Calculated properties

DD-RSH-CAM gives Ca<sub>9</sub>Te<sub>2</sub>SeC<sub>9</sub> (P-62m) an onset energy of strong light absorption (abs. coeff. 10/μm) of 3.107 eV, an optical reflectance for 589 nm light of 18.46 %, a refractive index at a wavelength of 589 nm of 2.506, an extinction coefficient at 589 nm of 0.000, a refractive index at a wavelength of 193 nm of 2.331 and an extinction coefficient at 193 nm of 1.242. When BeO (P63mc) is measured, the refractive index is 1.72 (hexagonal, at 589 nm). MS2 gives wurtzite BeO (P63mc) an onset energy of strong light absorption (abs. coeff. 10/μm) of 8.419 eV, an optical reflectance for 589 nm light of 6.898 %, a refractive index at a wavelength of 589 nm of 1.712, an extinction coefficient at 589 nm of 0.000, a refractive index at a wavelength of 193 nm of 1.855 and an extinction coefficient at 193 nm of 0.000. mBJ gives Li<sub>5</sub>CuO<sub>4</sub> (C2/m) an onset energy of strong light absorption (abs. coeff. 10/μm) of 2.694 eV, an optical reflectance for 589 nm light of 12.98 %, a refractive index at a wavelength of 589 nm of 2.126, an extinction coefficient at 589 nm of 0.000, a refractive index at a wavelength of 193 nm of 1.385 and an extinction coefficient at 193 nm of 0.034. r2SCAN meta-GGA gives In3GaSc2P6 (C222) an onset energy of strong light absorption (abs. coeff. 10/μm) of 2.474 eV, an optical reflectance for 589 nm light of 33.67 %, a refractive index at a wavelength of 589 nm of 3.762, an extinction coefficient at 589 nm of 0.102, a refractive index at a wavelength of 193 nm of 1.781 and an extinction coefficient at 193 nm of 1.891. HSE06 hybrid DFT predicts that Li<sub>4</sub>SrBi<sub>2</sub> (C2/m) has an onset energy of strong light absorption (abs. coeff. 10/μm) of 2.108 eV, an optical reflectance for 589 nm light of 39.96 %, a refractive index at a wavelength of 589 nm of 4.386, an extinction coefficient at 589 nm of 0.462, a refractive index at a wavelength of 193 nm of 0.831 and an extinction coefficient at 193 nm of 2.005. SCAN+rVV10 gives Sr<sub>2</sub>SnS<sub>3</sub> (C2/c) an onset energy of strong light absorption (abs. coeff. 10/μm) of 2.374 eV, an optical reflectance for 589 nm light of 28.36 %, a refractive index at a wavelength of 589 nm of 3.279, an extinction coefficient at 589 nm of 0.031, a refractive index at a wavelength of 193 nm of 1.575 and an extinction coefficient at 193 nm of 1.375. DFT-LDA predicts that ordered Bi<sub>2</sub>Se<sub>0.5</sub>Te<sub>2.5</sub> (P2/m) has an onset energy of strong light absorption (abs. coeff. 10/μm) of 1.129 eV, an optical reflectance for 589 nm light of 69.31 %, a refractive index at a wavelength of 589 nm of 5.430, a refractive index at a wavelength of 193 nm of 1.629 and an extinction coefficient at 193 nm of 1.106. HSE06 hybrid DFT predicts that K<sub>2</sub>H<sub>2</sub>SSe (P-1) has an onset energy of strong light absorption (abs. coeff. 10/μm) of 5.050 eV, an optical reflectance for 589 nm light of 7.664 %, a refractive index at a wavelength of 589 nm of 1.766, an extinction coefficient at 589 nm of 0.000, a refractive index at a wavelength of 193 nm of 1.810 and an extinction coefficient at 193 nm of 0.607. HSE06 hybrid DFT gives Mo<sub>3</sub>Si<sub>4</sub>Ge<sub>2</sub> (C2) an onset energy of strong light absorption (abs. coeff. 10/μm) of 1.520 eV, an optical reflectance for 589 nm light of 55.03 %, a refractive index at a wavelength of 589 nm of 5.974, an extinction coefficient at 589 nm of 2.121, a refractive index at a wavelength of 193 nm of 2.930 and an extinction coefficient at 193 nm of 3.626. r2SCAN meta-GGA predicts that ScInCrWO<sub>8</sub> (P3m1) has an onset energy of strong light absorption (abs. coeff. 10/μm) of 1.913 eV, an optical reflectance for 589 nm light of 24.90 %, a refractive index at a wavelength of 589 nm of 2.328, an extinction coefficient at 589 nm of 1.151, a refractive index at a wavelength of 193 nm of 2.161 and an extinction coefficient at 193 nm of 1.299. DFT (PBEsol) predicts that a neutral O vacancy in α-cristobalite SiO2 (P41212) (24-atom cell) has an onset energy of strong light absorption (abs. coeff. 10/μm) of 5.873 eV, an optical reflectance for 589 nm light of 4.875 %, a refractive index at a wavelength of 589 nm of 1.567, an extinction coefficient at 589 nm of 0.000, a refractive index at a wavelength of 193 nm of 1.725 and an extinction coefficient at 193 nm of 0.326. r2SCAN meta-GGA gives PbTi<sub>3</sub>O<sub>7</sub> (P2<sub>1</sub>/m) an onset energy of strong light absorption (abs. coeff. 10/μm) of 3.519 eV, an optical reflectance for 589 nm light of 20.06 %, a refractive index at a wavelength of 589 nm of 2.622, an extinction coefficient at 589 nm of 0.000, a refractive index at a wavelength of 193 nm of 2.282 and an extinction coefficient at 193 nm of 1.202. DD-r²SCANH predicts that Ba<sub>3</sub>SiS<sub>2</sub>O<sub>3</sub> (R3m) has an onset energy of strong light absorption (abs. coeff. 10/μm) of 5.420 eV, an optical reflectance for 589 nm light of 9.541 %, a refractive index at a wavelength of 589 nm of 1.894, an extinction coefficient at 589 nm of 0.000, a refractive index at a wavelength of 193 nm of 2.394 and an extinction coefficient at 193 nm of 0.419. HSE06 hybrid DFT predicts that Na2Li2HfO4 (P-1) has an onset energy of strong light absorption (abs. coeff. 10/μm) of 5.679 eV, an optical reflectance for 589 nm light of 7.061 %, a refractive index at a wavelength of 589 nm of 1.724, an extinction coefficient at 589 nm of 0.000, a refractive index at a wavelength of 193 nm of 2.071 and an extinction coefficient at 193 nm of 0.295. In experiments on SiC (α, P63mc), the refractive index is 2.55. rMS-RPBEl predicts that silicon carbide (P3m1) has an onset energy of strong light absorption (abs. coeff. 10/μm) of 4.741 eV, an optical reflectance for 589 nm light of 21.34 %, a refractive index at a wavelength of 589 nm of 2.717, an extinction coefficient at 589 nm of 0.000, a refractive index at a wavelength of 193 nm of 3.919 and an extinction coefficient at 193 nm of 1.528. LAK predicts that Ca<sub>2</sub>Pb<sub>4</sub>Se<sub>3</sub>S<sub>3</sub> (Pmmm) has an onset energy of strong light absorption (abs. coeff. 10/μm) of 2.603 eV, an optical reflectance for 589 nm light of 31.07 %, a refractive index at a wavelength of 589 nm of 3.518, an extinction coefficient at 589 nm of 0.033, a refractive index at a wavelength of 193 nm of 1.333 and an extinction coefficient at 193 nm of 2.079. r²SCAN0 predicts that CaAu<sub>2</sub>SiS<sub>4</sub> (I222) has an onset energy of strong light absorption (abs. coeff. 10/μm) of 4.107 eV, an optical reflectance for 589 nm light of 16.38 %, a refractive index at a wavelength of 589 nm of 2.360, an extinction coefficient at 589 nm of 0.000, a refractive index at a wavelength of 193 nm of 2.559 and an extinction coefficient at 193 nm of 1.633. In experiments on AgAlS2 (chalcopyrite, I-42d), the refractive index is 2.3. LAK predicts that AgAlS2 (P3m1) has an onset energy of strong light absorption (abs. coeff. 10/μm) of 3.274 eV, an optical reflectance for 589 nm light of 21.16 %, a refractive index at a wavelength of 589 nm of 2.703, an extinction coefficient at 589 nm of 0.000, a refractive index at a wavelength of 193 nm of 2.741 and an extinction coefficient at 193 nm of 1.530. HSE06 hybrid DFT predicts that InGa<sub>3</sub>Al<sub>2</sub>As<sub>2</sub>Sb<sub>4</sub> (P1) has an onset energy of strong light absorption (abs. coeff. 10/μm) of 2.088 eV, an optical reflectance for 589 nm light of 38.53 %, a refractive index at a wavelength of 589 nm of 4.212, an extinction coefficient at 589 nm of 0.492, a refractive index at a wavelength of 193 nm of 1.126 and an extinction coefficient at 193 nm of 2.595. EV93 predicts that NaAgAlBS<sub>4</sub> (C2) has an onset energy of strong light absorption (abs. coeff. 10/μm) of 3.539 eV, an optical reflectance for 589 nm light of 17.77 %, a refractive index at a wavelength of 589 nm of 2.457, an extinction coefficient at 589 nm of 0.000, a refractive index at a wavelength of 193 nm of 2.370 and an extinction coefficient at 193 nm of 1.324. evGW@r²SCAN predicts that Ge<sub>8</sub>Se<sub>2</sub>TeS<sub>5</sub> (Cm) (remark: doubtful) has an onset energy of strong light absorption (abs. coeff. 10/μm) of 0.908 eV, an optical reflectance for 589 nm light of 63.05 %, a refractive index at a wavelength of 589 nm of 5.019, an extinction coefficient at 589 nm of 4.255, a refractive index at a wavelength of 193 nm of 1.412 and an extinction coefficient at 193 nm of 2.130. r2SCAN meta-GGA predicts that ordered Hf<sub>0.25</sub>Zr<sub>0.75</sub>O<sub>2</sub> (I-42m) has an onset energy of strong light absorption (abs. coeff. 10/μm) of 5.011 eV, an optical reflectance for 589 nm light of 15.20 %, a refractive index at a wavelength of 589 nm of 2.278, an extinction coefficient at 589 nm of 0.000, a refractive index at a wavelength of 193 nm of 2.975 and an extinction coefficient at 193 nm of 0.963. r2SCAN meta-GGA predicts that YScTa2O8 (P2) has an onset energy of strong light absorption (abs. coeff. 10/μm) of 4.990 eV, an optical reflectance for 589 nm light of 14.08 %, a refractive index at a wavelength of 589 nm of 2.201, an extinction coefficient at 589 nm of 0.000, a refractive index at a wavelength of 193 nm of 2.506 and an extinction coefficient at 193 nm of 1.441. HSE06 hybrid DFT predicts that CsRbCuAuCl<sub>6</sub> (I-4m2) has an onset energy of strong light absorption (abs. coeff. 10/μm) of 1.411 eV, a refractive index at a wavelength of 589 nm of 1.153, a refractive index at a wavelength of 193 nm of 1.620 and an extinction coefficient at 193 nm of 0.322.